| compound | space group | system | theory | remark | average phonon energy ⟨ħω⟩ for hole trapping at a defect of charge 0 [meV] |
|---|---|---|---|---|---|
| zinc-blende GeSi | F-43m | interstitial Au | hybrid DFT (HSE06) | a lower state may be missing; a less sure level; unreliable, as a larger cell changes the relaxation energy greatly; this method missed its lab check on levels | 23 |